Computed values

According to r²SCAN, interstitial Ar in W (Im-3m) (most stable site, Ar next to 4 W) has a Bader charge on Ar of -0.61 e and a QTAIM atomic basin volume of Ar of 11.5 Å^3. At the RPBE level, a single Ti adatom on Fe(100) (remark: functionals disagree on its spin) shows a shortest interatomic distance to Fe at the equilibrium adsorption site (lowest in energy) of 2.44 Å, a had at the global-minimum site (zero at the clean surface's outermost atom) of 1.44 Å, a QTAIM (Bader) charge at the minimum-energy site of 0.69 e and an unsigned Hirshfeld spin moment of the adatom in its ground-state adsorption site of 1.53 μ_B. At the HISS level, substitutional Pb on the Al site in α-Al2O3 (R-3c, rhombohedral) (net spin 0 μB at charge +1 and 1 μB at charge 0) (remark: such barriers missed their lab check, and real ones can be far lower) shows a classical electron-capture energy barrier from the crossing of the configuration-coordinate curves, initial charge +1 of 1.13 eV, an electron capture barrier from Marcus theory (initial charge state +1) of 1.25 eV, a classical hole-capture energy barrier from the crossing of the configuration-coordinate curves, initial charge 0 of 2.19 eV and a Marcus hole-capture barrier, q = 0 of 1.54 eV. At the ωB97X-D3(BJ) level, gaseous TiF4(CO)⁻ (doublet, in loosely held pieces, anion of: carbonyltetrafluorotitanium) shows a Ti Hirshfeld charge of 0.47 e, a Hirshfeld charge per F atom of -0.35 e, a spin population (Hirshfeld) of the titanium atom of 0.91 and a Hirshfeld spin density on each fluorine atom of 0.02. At the rev-vdW-DF2 level, the band of the C-Si stretch of SiH3 bonded to C (mixed with the symmetric Si-C stretch of C bonded to four Si; one mode per cell) at the reacting site after the step Si2H6(g) → SiH3* + SiH3* (at the two atoms of one dimer (bare Si and bare C)) on Si(001)-2×1 with adsorbed H on all spectator sites (2.4 nm² cell) (remark: the product may have lower forms) shows a ν̃_harm of 760 cm-1. According to PBEsol on HSE06 geometries, Te on O's site in monoclinic HfO2 (P21/c) (charge +1, spin 1/2, on the O site with 3 Hf at a mean 2.08 Å, about C1 symmetry, nucleus: O with 4 Hf at 2.17 to 2.26 Å, 2.85 Å from the atom with the most spin) (remark: this charge is never the stable one) has a ¹⁷O Fermi contact term of -27.2 MHz, an A_dip(¹⁷O) (A∥ = A_iso + 2A_dip) of -8.04 MHz, a ¹⁷O quadrupolar coupling constant CQ of -0.60 MHz and a net unpaired spin inside the atomic Voronoi polyhedron of 0.062 electrons. According to r²SCAN, the bound Ar–vacancy pair, with the vacancy on the C site, in CW (P-6m2, hexagonal) (remark: not checked against measurements; the small cell strains the interstitial, raising its energy) has a log10 of the vacancy-to-host-atom ratio at which half of the argon is trapped at 100 °C of -106.0, a log10 of the vacancy-to-host-atom ratio at which half of the argon is trapped at 400 °C of -58.5 and a log10 of the vacancy-to-host-atom ratio at which half of the argon is trapped at 800 °C of -36.4. At the r²SCAN level, Ar diffusion along the coincidence interface of Rh(111) with Al-terminated α-Al2O3(0001) (matched at 3:1 surface cells, rotated by 30°, Al2O3 strained by -2.2% and -2.2%) (remark: this method missed its lab check; an idealized interface; the cell's two interfaces act on each other across the thin layer) shows a Q = E_f + Em along [-101] (E_f = 0 if no defect must form) of 2.37 eV, a Q = E_f + Em along [1-21] (E_f = 0 if no defect must form) of 2.37 eV, an activation energy in the easiest direction minus the bulk value of -0.34 eV and a segregation-corrected activation energy difference, Qgb + E_seg − Q_bulk (easiest direction) of -3.17 eV. According to LAK on r2SCAN geometries, an O atom (bonded to 1 Ga and 2 Zn; 3.14 Å from the defect) at an O vacancy holding two H (charge +2; as one H on metal and a hydroxyl; the missing O was bonded to 1 Ga and 2 Zn; nearest metals Ga at 1.7 Å, Zn at 2.1 Å, Zn at 2.1 Å, Zn at 2.9 Å and Zn at 3.8 Å) in amorphous Ga-Zn oxide (Ga:Zn = 1:1) (remark: such values missed their lab check; a learned potential made the glass) has a ¹⁷O C_Q of 3.45 MHz. At the HSE06 ΔSCF on r2SCAN+rVV10 geometries level, an Al atom (in AlCl; bonded to Cl, and to 3 O of the surface) of the adsorbed product of the step O-H* + O-AlCl2* → (O)2AlCl* + HCl (earlier: AlCl3 monomer binds at O-H and loses Cl as HCl) on a-InGaZnO4 (6.9 OH/nm²) (coverage 0.86 per nm²) (remark: its lab check passed, but had no case like this; one small patch, and a learned potential made the glass; the surface is metastable, as it has a lower form; its calibration, in a metal, may not carry over; the product may have lower forms) shows an EB(Al 2p3/2) (adsorbate-free surface E_vac = 0, calibrated to one experimental line) of 78.34 eV. At the RPBE-D3//r2SCAN+rVV10 level, SiH(NMe2)3 adsorbed on hydroxylated rutile SnO2(110), with 4.7 terminal OH and 4.7 bridging OH per nm² (coverage 0.78 per nm², reacted: its Si on 1 O, rearranged, and in the adsorbate 1 Si-H bond opened and 1 N-H bond formed) (remark: not checked against measurements; electrons probably enter the slab's conduction band, so it's sensitive to the cell and method; depends on the slab's thickness; other products may be lower) shows a reactive chemisorption energy, gas-phase reference (negative = exothermic) of -1.66 eV. At the level of a mean-field microkinetic model on rev-vdW-DF2 (worse than guessing on published processes), Mo5Si3 by thermal ALD from Mo((CH3)3CN)2(N(CH3)2)2 (first pulse) and SiH3CH3 (second pulse) on the Si-terminated Mo5Si3(110) surface (doses: 10 Pa for 2 s then 100 Pa for 10 s, with 5 s purges) (remark: this model missed its lab check; growth from the precursor alone may be false; the model has no sink for the precursor's carbon, so any that stays limits growth; no growth of Mo5Si3, with solid C favoured; that may be false, as this functional puts deposition too far uphill) shows a net Mo atom uptake per ALD cycle at 100 °C of 0.00 atoms/nm² and a net Si atom uptake per ALD cycle at 100 °C of 0.00 atoms/nm². At the r²SCAN level, an O atom (bonded to 1 In and 2 Ga; 3.69 Å from the defect) at an O vacancy (charge +2; the missing O was bonded to 1 In and 2 Ga; nearest metals Ga at 2.1 Å, In at 2.3 Å, Ga at 3.1 Å, Ga at 3.5 Å and In at 3.6 Å) in amorphous In-Ga oxide (In:Ga = 1:5) (remark: such values missed their lab check; a learned potential made the glass) shows a ¹⁷O C_Q of 6.08 MHz and an asymmetry parameter of the nuclear quadrupole interaction of 0.37. At the LDA level, layered hexagonal AlN alloyed with Zn and Ti (16.7% and 16.7% of the cation sublattice, respectively), flat layers imposed (clamped to the wurtzite phase's (0001) plane at -3% biaxial strain, one quasi-random Al32Zn8Ti8N48 cell) (remark: not checked against measurements) shows a film energy relative to the wurtzite-type film of 542.5 meV per formula unit. At the DD-PBE0 on HSE06 geometries level, substitutional Sn on the In site next to interstitial O in bixbyite In2O3 (charge 0, spin 1/2, on the In site with 6 O at a mean 2.19 Å, about C1 symmetry, nucleus: In with 6 O at 2.09 to 2.21 Å, 3.84 Å from the atom with the most spin) (remark: this charge is never the stable one) shows a ¹¹⁵In nuclear quadrupole coupling constant of 148 MHz and a net unpaired spin inside the atomic Voronoi polyhedron of 0.002 electrons. According to ωB97X-D3(BJ), the product complex of the gas-phase ligand exchange Co(tmeda)Cl2 + Al(C2H5)3 → Co(tmeda)(C2H5)Cl + Al(C2H5)2Cl (quartet; tmeda: tetramethylethylenediamine) has an interatomic distance R(Co-Cl) for the bond cleaved during the reaction of 3.04 Å, a cobalt-chlorine bond order from Mayer analysis for the bond that the reaction breaks of 0.13, an interatomic distance R(Al-C) for the bond cleaved during the reaction of 4.15 Å, an aluminum-carbon bond order from Mayer analysis for the bond that the reaction breaks of 0.00, a Co–C distance (bond formed in the reaction) of 1.99 Å and a Mayer bond order (MBO) of the Co–C bond created during the reaction of 0.98. According to a mean-field microkinetic model on optB88-vdW//rev-vdW-DF2 (worse than guessing on published processes), CoAl atomic layer deposition (thermal, dose order CoCp(CO)2, AlI3, H2, starting surface Al/Co-terminated CoAl(110)) (doses: 10 Pa for 2 s then 100 Pa for 10 s then 100 Pa for 10 s, with 5 s purges) (remark: this model missed its lab check; the model has no sink for the precursor's carbon, so any that stays limits growth; no growth of CoAl, with solid Al2O3 favoured; that may be false, as this functional puts deposition too far uphill) has a net Co atom uptake per ALD cycle at 100 °C of 0.0067 atoms/nm². According to CCSD(T)//PBE0-D3(BJ), the gas-phase reaction NiCl2(OMe2) → NiCl2 + Me2O (remark: the program warned about an electronic state) has a bond dissociation enthalpy at 298 K of 93.5 kJ mol⁻¹. At the r²SCAN level, an O atom (bonded to 2 In, 1 Ga and 1 Zn; 3.91 Å from the defect) at interstitial H (charge -1; as H on metal; nearest metals In at 1.8 Å, In at 2.3 Å, In at 2.7 Å, In at 3.0 Å and Ga at 3.2 Å) in amorphous multicomponent oxide with In, Ga and Zn cations in a mole ratio of 3:1:1 (remark: such values missed their lab check; a learned potential made the glass; usually not the lowest form at this charge) shows a ¹⁷O C_Q of 3.11 MHz and an asymmetry parameter of the nuclear quadrupole interaction of 0.52. According to TASK on r2SCAN+rVV10 geometries, a shorted capacitor of wurtzite Al0.67Sc0.33N (0001) between Pt(111) electrodes (8 cation planes thick, ordered alloy with zigzag chains of the rarer cation, fcc Pt strained to fit the film, abrupt single-domain model, with W in place of the metal of the electrode's first plane at its top interface) (remark: not checked against measurements; an electrode reconstructed) has a Δ[(φn,top + φn,bottom)/2] between polarization states (up − down) of 0.24 eV. At the r2SCAN on r2SCAN+rVV10 geometries level, 2H-phase MoS2 (P63/mmc) with 4.17% Re-for-Mo substitution (dopant concentration 7.7×10²⁰ cm⁻³) (bulk layered crystal, periodic array of neutral dopants, at the undoped r2SCAN+rVV10 lattice, no spin-orbit coupling) (remark: not checked against measurements) shows a doping-induced shift of the lowest level of the split conduction band edge of -0.067 eV, a spectral weight carried by the lowest level arising from the conduction-band-edge splitting of 57 %, an energy of the second-lowest split conduction-band-edge level in the doped crystal relative to the undoped edge of -0.009 eV and a spectral weight of the second-lowest level of the split conduction band edge of 38 %. According to BEEF-vdW + harmonic transition-state theory on rescaled rev-vdW-DF2 geometries and vibrations, N migration toward the surface in the Si/Ti-terminated C54-TiSi2(131) slab (axes a < b < c, the most weakly bound atom of an adsorbed layer of 9.5 N atoms/nm² (7 per cell), with the others left on the surface, from its most stable site up to 2.15 Å deep to that on the surface) (remark: not checked against measurements; the layer reconstructs the surface, and other reconstructions may be lower; a lower route may have been missed) has a log₁₀ k (T = 200 °C, k in s⁻¹) of -9.0, a log₁₀ k (T = 300 °C, k in s⁻¹) of -5.2 and a log₁₀ k (T = 400 °C, k in s⁻¹) of -2.4. At the HISS level, substitutional Rh on the Ge site in tetragonal GeO2 (net spin 1 μB at charge 0 and 0 μB at charge -1) (remark: such barriers missed their lab check, and real ones can be far lower) shows a classical electron-capture energy barrier from the crossing of the configuration-coordinate curves, initial charge 0 of 1.17 eV, an electron capture barrier from Marcus theory (initial charge state 0) of 1.21 eV, a classical hole-capture energy barrier from the crossing of the configuration-coordinate curves, initial charge -1 of 0.71 eV and a Marcus hole-capture barrier, q = -1 of 0.66 eV. At the r2SCAN with HSE06 band edges level, substitutional Au on the La site in rhombohedral perovskite AlLaO3 (in the growth that favours it most, with chemical potentials relative to the elements of 0 eV for Au and -8.14 eV for La) (remark: a lower state may be missing; not checked against measurements) shows a defect formation energy at the valence band maximum (q = 0) of 3.78 eV. According to transition-state theory with Eckart tunneling on ωB97M-V//ωB97X-D3(BJ), the gas-phase formation of Ta(CH3)3(OH)2 and HCl from Ta(CH3)3(OH)Cl and H2O by protonolysis (remark: this method missed its lab check on rates) has a log₁₀[k∞(100 °C)/(cm³ molec⁻¹ s⁻¹)] of -18.1, a log₁₀[k∞(200 °C)/(cm³ molec⁻¹ s⁻¹)] of -17.1, a log₁₀[k∞(300 °C)/(cm³ molec⁻¹ s⁻¹)] of -16.4 and a log₁₀[k∞(400 °C)/(cm³ molec⁻¹ s⁻¹)] of -15.8. At the r2SCAN+rVV10 level, substitutional Sc on the Bi site in BiSbTe3 (P2/m, monoclinic) (an ordered alloy) shows a distance between Sc and its nearest neighbor Te in the 0 charge state of 2.96 Å and a magnitude of the Sc displacement from its lattice site for defect charge 0 of 0.22 Å. At the PBEsol level, Zn solute in the Σ19 (331)/[1-10] symmetrical tilt grain boundary of fcc Cu (one solute atom per 1.11 nm²) (remark: the same calculation in r2SCAN missed its lab check) shows an E_seg,min (from a bulk Cu substitutional site, negative if bound) of -0.08 eV. According to r²SCAN, vacancy-mediated migration of Si in AlOs (Pm-3m, cubic) (starting from Si on Os's site and a vacancy of Os, whose lowest pair has Si moved to Al's site) has a Bader charge on Si at the saddle point of 1.27 e, a transition-state silicon magnetic moment of 0 μ_B, a saddle-point relaxation volume of 3.6 Å^3, a shortest Si–Os separation in the transition-state geometry of 2.32 Å and a shortest Si–Al separation in the transition-state geometry of 2.73 Å. According to HSE06 on r2SCAN geometries, an O atom (bonded to 2 In and 1 Ga at 1.83 to 2.36 Å) in a-In-Ga-O (cation ratio In:Ga = 1:1) (defect-free, quenched sample 8) (remark: such values missed their lab check; a learned potential made the glass) has a ¹⁷O C_Q of 5.80 MHz. At the DD-PBE0 on HSE06 geometries level, substitutional Sn on the Si site next to Na in an interstitial position in α-quartz O2Si (charge 0, spin 1/2, about C1 symmetry, nucleus: O with 2 Si at 1.61 to 1.62 Å, 3.46 Å from the atom with the most spin) shows a ¹⁷O Fermi contact term of -14.3 MHz, an A_dip(¹⁷O) (A∥ = A_iso + 2A_dip) of -1.77 MHz, a ¹⁷O quadrupolar coupling constant CQ of -5.52 MHz and a net unpaired spin inside the atomic Voronoi polyhedron of 0.034 electrons. According to r²SCAN, Ga replacing Ti at the peak of the γ-surface path for a 1/3[-12-10] displacement on (10-10) in Ti (P6_3/mmc, hexagonal) (remark: this method probably overstates the magnetism) has a μ(Ga) at the nearest site to the fault plane of 0.01 μ_B and a m_Ga away from the fault (bulk-like site) of 0.00 μ_B. At the LDA on r2SCAN+rVV10 geometries level, a shorted capacitor of tetragonal (P4mm) PbZr0.5Ti0.5O3 (001) between Ir-ended IrAl(001) electrodes (16 cation planes thick, ending in (Zr,Ti)O2 below and PbO above, ordered alloy, CsCl-type IrAl strained to fit the film, abrupt single-domain model, at the bottom electrode) (remark: the same calculation in r2SCAN+rVV10 missed its lab check; the electrode is strained by up to 5.7%; sensitive to the k-mesh; carriers spilled into the film in r2SCAN+rVV10, so barriers and fields reflect a pinned band edge, not the interface; includes any change in the interface's bonding) shows a change in electron barrier height on polarisation reversal (pointing away from the electrode minus towards it) of 1.23 eV.